Within DFT (r2SCAN), FeNi₂Pt₆ in Fmmm, No. 69 is found to have an average Bader charge of Fe of 0.98 e, an average Bader charge of Ni of 0.43 e and an average Bader charge of Pt of -0.31 e. LaCdAsO in P4/nmm, No. 129 was studied in DFT (r2SCAN), where its hull distance equals 0.0 meV per atom, its crystal binding energy relative to isolated atoms equals 4.70 eV per atom and its mass density equals 6.83 g/cm3. C₁₄H₁₀CdN₁₂S₂ in P2₁/c, No. 14 was studied in r2SCAN+rVV10, where its formation energy from the elements equals 0.1 eV per atom. Within DFT (r2SCAN), ordered Ta₀.₅Nb₀.₅ in Fd3̄m, No. 227 is found to have a calculated bandgap energy of 0.0 eV. Sc₈CoAl₂ in Immm, No. 71 was studied in DFT (r2SCAN), where its cell volume per atom equals 21 Å³ per atom. Within DFT (r2SCAN), SrGaO₂Cl in C2/m, No. 12 is found to have a hole effective mass along [010] of 2.0 mₑ and an effective hole mass parallel to a of 16 mₑ. Rb₂PuBr₆ in Fm3̄m, No. 225 was studied in r2SCAN+U, where its closest Pu–Br contact distance equals 2.75 Å and its closest Rb–Br contact distance equals 3.88 Å. Within DFT (r2SCAN), Sr₆Au₂N in P2₁/c, No. 14 is found to have an avg. Bader vol. (Sr) of 26.5 Å^3, an avg. Bader vol. (Au) of 61.4 Å^3 and an avg. Bader vol. (N) of 22.1 Å^3. Within r2SCAN+U+rVV10, Cs₂SrMnCl₆ in Fm3̄m, No. 225 is found to have a cell volume per atom of 30 Å³ per atom. Within DFT (r2SCAN), V₂CrNiIr₂Al₂ in P4̄m2, No. 115 is found to have a vanadium site moment of 0.98 Bohr magnetons, a chromium site moment of -1.59 Bohr magnetons and a nickel site moment of 0.61 Bohr magnetons. Hf₃Fe₂Ir in P4/mmm, No. 123 was studied in DFT (r2SCAN), where its closest Hf–Fe contact distance equals 2.70 Å and its closest Hf–Ir contact distance equals 2.82 Å. Ba₆AsPo₂I₃ in C2/m, No. 12 was studied in r2SCAN+rVV10, where its closest Ba–As contact distance equals 3.24 Å, its closest Ba–Po contact distance equals 3.48 Å and its closest Ba–I contact distance equals 3.54 Å. Within DFT (r2SCAN), La₂Au₄SnGe₃ in P4̄m2, No. 115 is found to have an optical reflectivity R at 450 nm of 52 %, an optical reflectivity R at 550 nm of 54 %, an optical reflectivity R at 633 nm of 54 % and an optical reflectivity R at 650 nm of 54 %. Y6Ag2Zn in Immm was studied in DFT (r2SCAN), where its volume-normalised absorption cross-section of a small spherical particle in water over 400–700 nm equals 23 μm²/μm³ and its volume-normalised absorption cross-section of a small spherical particle in water over 700–1350 nm equals 5.7 μm²/μm³. FeNi₂Cu in P4/mmm, No. 123 was studied in DFT (r2SCAN), where its μ_0M_s equals 1.06 T and its DOS spin polarization at EF equals -50 %. Sr₂AcPaO₆ in P2₁/c, No. 14 was studied in DFT (r2SCAN), where its closest Pa–O contact distance equals 2.16 Å, its closest Ac–O contact distance equals 2.46 Å and its closest Sr–O contact distance equals 2.49 Å.